DFT results

Task: estimate the DFT (PBE) result for the (110) surface of Ti2GaAl [Pmmm] (9.3 Å film).
Answer: work function Φ 4.3 eV

Q: What does DFT (PBEsol) give for NiAg3 [Pm-3m]?
A: The volume per atom is 15 A^3/atom.

Q: What does DFT (PBE) give for Si_Ga (site 4 of 4) in InGa₄AlSb₆ [P3m1] (1 of 12 replaced)?
A: The unit-cell edge length a is 4.468 Å, the c is 21.68 Å, the ⟨d_NN⟩ (dopant site, 4-fold coordination) is 2.684 Å and the relative variation of the volume per atom is 0.230 %.

Q: What does MACE-MPA-0 (machine-learned potential) give for TiMoGe2Si2 [C2]?
A: The volume per atom is 15 A^3/atom.

Task: estimate the DFT (PBE) result for the (001) surface of rock-salt SnTe [Fm-3m] (15.7 Å film).
Answer: ionisation energy 4.0 eV

Q: What does r2SCAN meta-GGA give for ScBN₂ [Pmc2₁]?
A: The m_h* (harmonic average over directions) is 0.744 mₑ and the highest Γ-point phonon frequency of the simulation cell is 1064 cm-1.

Q: What does DFT (PBE) give for a two-dimensional crystal of WS₂?
A: The CBM depth below vacuum is 3.9 eV.

Task: estimate the DFT (PBEsol) result for Nᵢ⁰ in MnSe [R3̄m] (supercell of 28 atoms).
Answer: maximum host-atom displacement 0.893 Å